C13H11ClF3NO2 [P-1] was studied in r2SCAN+rVV10 shifted to the HSE06 gap, where its energy at which direct absorption first reaches 1 per micrometre equals 4.22 eV, its theoretical absorption onset energy minus bandgap equals 0.02 eV, its energy at which direct absorption first reaches 10 per micrometre equals 4.22 eV, its 589 nm absorption coefficient due to k-conserving transitions equals 0.00 per μm and its ideal solar cell efficiency for a 0.5 μm thick absorber with direct absorption only equals 0.0 %.
Within HSE06 hybrid DFT, Cu2Sc2Ge4O13 [P21/m] is found to have a theoretical lowest direct bandgap of 4.44 eV.
Mn2FeAuN [P4/mmm] was studied in r2SCAN meta-GGA, where its reflectivity at 450 nm equals 39 %, its reflectivity at 550 nm equals 47 %, its reflectivity at 633 nm equals 48 % and its reflectivity at 650 nm equals 47 %.
Within r2SCAN meta-GGA, La2RuIrP2O2 [P-4m2] is found to have a La 5d orbital occupancy per atom of 1.4, a centre of gravity of the occupied La 5d states with respect to the Fermi energy of -4.43 eV, a La 4f orbital occupancy per atom of 0.2, a centre of gravity of the occupied La 4f states with respect to the Fermi energy of -3.59 eV, a Ru 4d orbital occupancy per atom of 7.3 and a centre of gravity of the occupied Ru 4d states with respect to the Fermi energy of -3.20 eV.
K2CaNiF6 [Fm-3m] was studied in HSE06 hybrid DFT, where its theoretical electronic band gap equals 6.71 eV.
Ba2MgZn5 [P1] was studied in r2SCAN meta-GGA, where its elastic stiffness C44 equals 10.8 GPa, its elastic stiffness C55 equals 16.9 GPa, its elastic stiffness C66 equals 17.1 GPa, its elastic stiffness C14 equals 0.2 GPa, its elastic stiffness C15 equals -3.8 GPa and its elastic stiffness C16 equals 1.9 GPa.
Within r2SCAN meta-GGA, Li3TaO4 [C2/m] is found to have a hole effective mass along [010] of 0.77 m_0, an effective hole mass 22° away from the [101] direction of 1.7 m_0 and an effective hole mass 13° away from the [10−1] direction of 15 m_0.
Within r2SCAN+rVV10, C14H14MnN10 [P-1] is found to have a theoretical lowest direct bandgap of 1.18 eV.
Ta2Pd9Zn [P4/mmm] was studied in r2SCAN meta-GGA, where its density of states at the Fermi level with spin-orbit coupling equals 0.20 per eV per atom.
Sr2PtAl3 [P6_3/mmc] was studied in r2SCAN meta-GGA, where its ħω_p (intraband, unscreened) equals 3.03 eV, its smallest principal value of unscreened ħω_p equals 2.31 eV, its lowest-energy plasmon equals 13.13 eV, its solar absorptance αs (opaque) equals 47 %, its visible light transmittance of a 10 nm film equals 26 % and its hyperbolic window width equals 0.00 eV.
Within r2SCAN meta-GGA, TiSb [P2_13] is found to have a 3d-projected local density of states at the Fermi level per eV per titanium atom of 0.89, a 5s-projected local density of states at the Fermi level per eV per antimony atom of 0.011 and a 5p-projected local density of states at the Fermi level per eV per antimony atom of 0.10.
Within r2SCAN+rVV10, Cs2Pd2ThTe4 [C2/m] is found to have a Pd–Te nearest-neighbor distance of 2.66 angstrom, a Th–Te nearest-neighbor distance of 3.13 angstrom and a Cs–Te nearest-neighbor distance of 3.74 angstrom.
ZrCuAg [P-6m2] was studied in r2SCAN meta-GGA, where its electronic density of states at the Fermi level N(EF) equals 0.63 per eV per atom.
Co2Pt [Pnma] was studied in r2SCAN meta-GGA, where its magnetic moment per atom equals 1.42 μB/atom.
Within r2SCAN meta-GGA, Ba3Si5 [Cmcm] is found to have an atomic volume of 28.1 Å^3/atom.
Rb2NbI6 [C2/m] was studied in r2SCAN+rVV10, where its ΔHf equals -1.10 eV/atom.